PET-MAD-S 1.6 (machine-learned potential) run on Sc2Te3 (C2/m), (010) surface, 18.2 Å film finished: surface energy σ = 0.4 J m-2
DFT (r2SCAN) run on rhombohedral Sc4IrCu2In intermetallic (R-3m), (11-20) facet, thickness t = 9.3 Å finished: surface energy σ = 1.3 J m-2
hybrid DFT (HSE06) run on orthorhombic MnFe2Co3 intermetallic (Cmmm), (010) facet, thickness t = 4.0 Å (remark: doubtful: it includes the strain energy of another functional's geometry) finished: surface energy σ = 2.0 J m-2
vdW-DF-C09 run on cubic V3Al intermetallic (Fm-3m), (110) facet, thickness t = 8.5 Å (remark: doubtful: it includes the strain energy of another functional's geometry) finished: surface energy σ = 2.7 J m-2
PET-OMat-S (machine-learned potential) run on rhombohedral Sc4Ir3 intermetallic (R-3m), (0001) facet, thickness t = 7.3 Å finished: surface energy σ = 1.0 J m-2
DFT (r2SCAN) run on K2PbSnAs2 (P3m1), (11-20) surface, 10.5 Å film finished: surface energy σ = 0.5 J m-2
DFT (r2SCAN) run on hexagonal ScPt3Al2 intermetallic (P6_3/mmc), (10-10) facet, thickness t = 3.7 Å finished: surface energy σ = 2.0 J m-2
hybrid DFT (HSE06) run on LiO (P-6m2), (11-20) surface, 4.7 Å film finished: surface energy σ = 1.0 J m-2
hybrid DFT (HSE06) run on tetragonal Nb5Cu intermetallic (P4/mmm), (110) facet, thickness t = 7.0 Å (remark: doubtful: it includes the strain energy of another functional's geometry) finished: surface energy σ = 2.4 J m-2
WC run on Pt2Pd5 (C2/m), (001) surface, 6.1 Å film (remark: doubtful: it includes the strain energy of another functional's geometry) finished: surface energy σ = 2.1 J m-2
DFT (r2SCAN) run on wurtzite boron phosphide, (10-10) facet, thickness t = 13.8 Å finished: surface energy σ = 1.6 J m-2
PET-OMat-S (machine-learned potential) run on rhombohedral BaTiH4 (barium titanium hydride) (R-3m), (11-20) facet, thickness t = 3.4 Å finished: surface energy σ = 0.2 J m-2
DFT-PBEsol run on monoclinic Y6BiSe5 (yttrium bismuth selenide) (C2/m), (010) facet, thickness t = 18.4 Å finished: surface energy σ = 1.0 J m-2
optPBE-vdW run on orthorhombic SrY3In2 intermetallic (Pmc2_1), (110) facet, thickness t = 14.0 Å (remark: doubtful: it includes the strain energy of another functional's geometry) finished: surface energy σ = 1.0 J m-2
MACE-MPA-0 (machine-learned potential) run on MgAgAs-type LuPtSb, (110) facet, thickness t = 9.1 Å finished: surface energy σ = 1.1 J m-2
DFT-PBEsol run on TlInF3 (C2/m), (110) surface, 8.4 Å film finished: surface energy σ = 0.2 J m-2